Computed values

BaAuIn3 in I4mm, neutral In monovacancy (VIn) (5-fold site), periodic cell with 25 atoms | r²SCAN | avg. 1NN radial relaxation around the defect (+ outward, − inward) -0.063 Å | largest atomic shift in the host crystal 0.265 Å
Ga6N3P2As in Pm, neutral N vacancy (site 3 of 3), 24-atom cell | r²SCAN | avg. 1NN radial relaxation around the defect (+ outward, − inward) -0.064 Å | largest atomic shift in the host crystal 0.647 Å
Al2B4N5As in R3, neutral N monovacancy (VN) (site 2 of 3), periodic cell with 48 atoms | HSE06 (remark: doubtful: the result may have an error that comes from the set-up or the analysis) | avg. 1NN radial relaxation around the defect (+ outward, − inward) -0.252 Å
NbMoAlC in P6_3mc, neutral Al antisite on the Nb site (AlNb), periodic cell with 32 atoms | r²SCAN | avg. 1NN radial relaxation around the defect (+ outward, − inward) -0.051 Å | largest atomic shift in the host crystal 0.051 Å